Within PET-OMat, by classical dynamics at 300 K, ZrTi2Ga (space group Cmcm) (temperature: 1200) is found to have a linear thermal expansion coefficient at 300 K from molecular dynamics with a universal interatomic potential of 9.4 ppm/K.
Si grown at 600 °C and doped with Ga to 10^20.11 cm⁻³ was studied in VASP (PBEsol with hybrid band edges), where its common logarithm of the number of holes per cubic centimeter equals 20.09, its compensating charge density (log10 of the value in cm⁻³) equals 18.29 and its log10 dopant solubility [cm^-3] equals 18.55.
SnSe containing 10^16.3 Na atoms/cm³, grown at 300 °C and anion richness 1 (0 = anion-poor, 1 = anion-rich) was studied in VASP (PBEsol with hybrid band edges) (remark: an upper limit), where its compensating charge density (log10 of the value in cm⁻³) equals 12.
Within drift-diffusion with HSE06 levels and capture coefficients, Ga21In15N36:Ca (thickness 400 nm, background doping 3e16 cm⁻³) is found to have a log10 of the dark current density of -25.2 A/cm².